{"formula": "tetragonal Sr2MnNbO6", "sg": "No. 139", "xc": "r2SCAN+U", "remark": "has imaginary modes", "lowest phonon frequency ω_min (imaginary shown as negative) [cm-1]": -126, "maximum phonon frequency [cm-1]": 851}
{"formula": "monoclinic Y4N2Te2Se", "sg": "No. 12", "xc": "r²SCAN", "remark": "has imaginary modes", "lowest phonon frequency ω_min (imaginary shown as negative) [cm-1]": -21, "maximum phonon frequency [cm-1]": 652, "highest zone-center longitudinal optical phonon frequency [cm-1]": 652}
{"formula": "ZnZr(SO4)3", "sg": "R3c", "xc": "r²SCAN", "remark": "has imaginary modes", "lowest phonon frequency ω_min (imaginary shown as negative) [cm-1]": -53, "maximum phonon frequency [cm-1]": 1362}
{"formula": "monoclinic Ge3Se2S", "sg": "No. 12", "xc": "r²SCAN", "remark": "has imaginary modes", "lowest phonon frequency ω_min (imaginary shown as negative) [cm-1]": -129}
{"formula": "monoclinic Cu2UO2(PO4)2", "sg": "No. 12", "xc": "r²SCAN", "remark": "has imaginary modes", "lowest phonon frequency ω_min (imaginary shown as negative) [cm-1]": -21, "maximum phonon frequency [cm-1]": 1223, "highest zone-center longitudinal optical phonon frequency [cm-1]": 1195}
{"formula": "alpha-Na2CO3", "xc": "r²SCAN", "remark": "has imaginary modes", "lowest phonon frequency ω_min (imaginary shown as negative) [cm-1]": -133, "maximum phonon frequency [cm-1]": 1575, "highest zone-center longitudinal optical phonon frequency [cm-1]": 1575}
{"formula": "hexagonal SrAl2O4", "sg": "No. 178", "xc": "r²SCAN", "remark": "has imaginary modes", "lowest phonon frequency ω_min (imaginary shown as negative) [cm-1]": -59, "maximum phonon frequency [cm-1]": 941, "highest zone-center longitudinal optical phonon frequency [cm-1]": 941}
{"formula": "tetragonal Ca2OSe", "sg": "No. 129", "xc": "r²SCAN", "remark": "has imaginary modes", "lowest phonon frequency ω_min (imaginary shown as negative) [cm-1]": -41, "maximum phonon frequency [cm-1]": 544, "highest zone-center longitudinal optical phonon frequency [cm-1]": 544}
{"formula": "Bi2TeO6", "sg": "Cmce", "xc": "r²SCAN", "remark": "has imaginary modes", "lowest phonon frequency ω_min (imaginary shown as negative) [cm-1]": -112, "maximum phonon frequency [cm-1]": 811}
{"formula": "monoclinic ZnInTiF6", "sg": "No. 15", "xc": "r2SCAN+U", "remark": "has imaginary modes", "lowest phonon frequency ω_min (imaginary shown as negative) [cm-1]": -95, "maximum phonon frequency [cm-1]": 551, "highest zone-center longitudinal optical phonon frequency [cm-1]": 546}
{"formula": "triclinic BaMg2(BO3)2", "sg": "No. 2", "xc": "r²SCAN", "remark": "has imaginary modes", "lowest phonon frequency ω_min (imaginary shown as negative) [cm-1]": -13, "maximum phonon frequency [cm-1]": 1422, "highest zone-center longitudinal optical phonon frequency [cm-1]": 1421}
{"formula": "tetragonal TiSnO3", "sg": "No. 87", "xc": "r2SCAN+rVV10", "remark": "has imaginary modes", "lowest phonon frequency ω_min (imaginary shown as negative) [cm-1]": -45, "maximum phonon frequency [cm-1]": 835}
{"formula": "orthorhombic BiFeO3", "xc": "r2SCAN+U", "remark": "has imaginary modes", "lowest phonon frequency ω_min (imaginary shown as negative) [cm-1]": -40, "maximum phonon frequency [cm-1]": 616}
{"formula": "cubic La4MgCo", "sg": "No. 216", "xc": "r²SCAN", "remark": "has imaginary modes", "lowest phonon frequency ω_min (imaginary shown as negative) [cm-1]": -34, "maximum phonon frequency [cm-1]": 255}
{"formula": "monoclinic Ca2SiO4", "sg": "No. 11", "xc": "r²SCAN", "remark": "has imaginary modes", "lowest phonon frequency ω_min (imaginary shown as negative) [cm-1]": -58, "maximum phonon frequency [cm-1]": 1020, "highest zone-center longitudinal optical phonon frequency [cm-1]": 1020}
{"formula": "In3Cr2Cl9", "sg": "P63/mmc", "xc": "r2SCAN+U+rVV10", "remark": "has imaginary modes", "lowest phonon frequency ω_min (imaginary shown as negative) [cm-1]": -22, "maximum phonon frequency [cm-1]": 377}
{"formula": "Ca2MnTaO6", "sg": "P-1", "xc": "r2SCAN+U", "remark": "has imaginary modes", "lowest phonon frequency ω_min (imaginary shown as negative) [cm-1]": -111, "maximum phonon frequency [cm-1]": 840}
{"formula": "rhombohedral SrWF6", "sg": "No. 148", "xc": "r2SCAN+U", "remark": "has imaginary modes", "lowest phonon frequency ω_min (imaginary shown as negative) [cm-1]": -99, "maximum phonon frequency [cm-1]": 625}
{"formula": "CrSbS2", "sg": "P21/m", "xc": "r²SCAN", "remark": "has imaginary modes", "lowest phonon frequency ω_min (imaginary shown as negative) [cm-1]": -33, "maximum phonon frequency [cm-1]": 373}
{"formula": "monoclinic SrInTaO5", "sg": "No. 15", "xc": "r²SCAN", "remark": "has imaginary modes", "lowest phonon frequency ω_min (imaginary shown as negative) [cm-1]": -22, "maximum phonon frequency [cm-1]": 880}
{"formula": "trigonal Ba3In2TeO9", "sg": "No. 164", "xc": "r²SCAN", "remark": "has imaginary modes", "lowest phonon frequency ω_min (imaginary shown as negative) [cm-1]": -55, "maximum phonon frequency [cm-1]": 752}
{"formula": "palmierite-type Ba3Nb2O8", "sg": "R-3m", "xc": "r²SCAN", "remark": "has imaginary modes", "lowest phonon frequency ω_min (imaginary shown as negative) [cm-1]": -47, "maximum phonon frequency [cm-1]": 874, "highest zone-center longitudinal optical phonon frequency [cm-1]": 874}
{"formula": "orthorhombic La2Mo2O7", "sg": "No. 58", "xc": "r2SCAN+U", "remark": "has imaginary modes", "lowest phonon frequency ω_min (imaginary shown as negative) [cm-1]": -37, "maximum phonon frequency [cm-1]": 866, "highest zone-center longitudinal optical phonon frequency [cm-1]": 791}
{"formula": "D019 Fe3Ga", "sg": "No. 194", "xc": "r²SCAN", "remark": "has imaginary modes", "lowest phonon frequency ω_min (imaginary shown as negative) [cm-1]": -27, "maximum phonon frequency [cm-1]": 305}